| Compound | Symmetry | System | expt. | Theory | Remark | Result |
|---|---|---|---|---|---|---|
| Zn2MgSeTe2 | Imm2 | - | - | DD-RSH-CAM | - | calculated band gap 2.91 eV |
| BGa4P4Sb | R3m | - | - | HSE | - | calculated band gap 0.00 eV |
| ZnCdO2 | P3m1 | - | - | r²SCAN | without LO-TO splitting | highest zone-center phonon 566 cm⁻¹ |
| SnZn2SiAs4 | I-42m | -1.6% isotropic strain within the (001) plane | - | r²SCAN | - | volume 22.8 Å³ per atom |
| AuPdRhZr | Pmmm | - | - | HSE | - | bulk modulus 197 GPa |
| K4H3F | I4/mmm | P = 3 GPa | - | HISS | - | calculated band gap 5.38 eV |
| Ti2RhZn | Fm-3m | - | - | PET-OMAD-S (machine-learned potential) | without LO-TO splitting | highest zone-center phonon 228 cm⁻¹ |
| GaPS2Se2 | C2 | - | - | r2SCAN+D3(BJ) | without LO-TO splitting | highest zone-center phonon 536 cm⁻¹ |
| NiCu2SiSe2Te2 | C2 | - | - | mBEEF | - | density of states within about 0.2 eV of the Fermi level 0.713 states/eV per atom |
| Ga5AlP2As4 | R3 | - | - | SCAN+rVV10 | - | formation energy -0.41 eV per atom |
| SnNbS4 | P2/m | - | - | optPBE-vdW | doubtful: the cell and its end members may not have kept one structure | energy of mixing from SnS2 and NbS2 in the P-3m1 structure 54.01 meV/atom |
| GaBAs2 | P3m1 | +2.4% (0001) biaxial strain, out-of-plane dimension fixed | - | TM | - | energy relative to the unstrained cell 13.24 meV/atom; mean in-plane stress, positive in tension 4.983 GPa |
| Al8CdCaO14 | C2 | ε = +1.5% along [010], all other strain components zero | - | GGA-PBEsol | - | static dielectric constant 21.3 |
| Ni6Zr2HfSc3 | C2/m | - | - | r²SCAN | - | volume 15.9 Å³ per atom |
| Al3Rh2Ti | P4/mmm | +1.5% (001) biaxial strain, out-of-plane dimension fixed | - | HISS | - | density of states within about 0.2 eV of the Fermi level 0.264 states/eV per atom; energy relative to the unstrained cell 8.220 meV/atom; mean in-plane stress, positive in tension 5.954 GPa |
| Sr2SeTe | P4/mmm | - | - | r²SCAN | - | formation energy -2.17 eV per atom |
| SnMn3Nb2 | R-3m | lattice parameters set to Nb2Mn3Ge values | - | r²SCAN | - | lowest optical phonon at the zone centre (negative if imaginary) 75.43 cm⁻¹ |
| W3MoNb6 | Amm2 | - | - | GGA-PBEsol | - | volume 16.6 Å³ per atom |
| GaAl4P5 | I-4 | - | - | r²SCAN | - | volume 20.5 Å³ per atom |
| AlIn3P2N2 | Cmm2 | - | - | SCAN | - | density of states within about 0.2 eV of the Fermi level 0.070 states/eV per atom |
| ZnHg2Cd2S5 | I-4m2 | - | - | MACE-MPA-0 (machine-learned potential) | - | formation energy -0.46 eV per atom |
| AlGaScN3 | P-3m1 | - | - | MS0 | - | hole mass (harmonic mean over directions) 0.661 m_e |
| γ-magnesium orthogermanate | - | +2% isotropic strain within the (001) plane | Mg2GeO4 (spinel, Fd-3m): optical gap = 5.1 eV (film, spectroscopic ellipsometry) | DD-r2SCANH | - | calculated band gap 6.83 eV |
| Na2GeBr4 | Cmmm | - | - | r²SCAN | doubtful | hole mass (harmonic mean over directions) 1.539 m_e |
| D022 vanadium trialuminide | I4/mmm | [100]–[001] shear strain: +6.75% | - | PET-OMat-S (machine-learned potential) | without LO-TO splitting | highest zone-center phonon 388 cm⁻¹ |
| AlTe | R-3m | - | - | r2SCAN+D3(BJ) | - | volume 31.3 Å³ per atom |
| PtAgCu6 | P4/mmm | - | - | EAM (force field) | - | shear modulus (Hill average) 30.03 GPa; Young's modulus (Hill average) 81.55 GPa; elastic constant C11 110.5 GPa; elastic constant C12 91.73 GPa; elastic constant C13 83.46 GPa; elastic constant C33 122.0 GPa |
| magnesium metaborate | Cccm | - | - | GGA-PBEsol | - | formation energy -2.46 eV per atom |
| L12 niobium trialuminide | - | - | - | HSE | - | density of states within about 0.2 eV of the Fermi level 0.422 states/eV per atom; mean Fermi velocity 6.596 10⁵ m/s |
| AgScY2 | P4mm | - | - | HSE | - | lowest optical phonon at the zone centre (negative if imaginary) 84.36 cm⁻¹ |
| La2KF7 | Cmmm | - | - | r²SCAN | - | calculated band gap 6.70 eV |
| Zn2BaSi2 | I4/mmm | - | - | GGA-PBEsol | - | phonon-limited resistivity at 300 K 21.5 μΩ cm |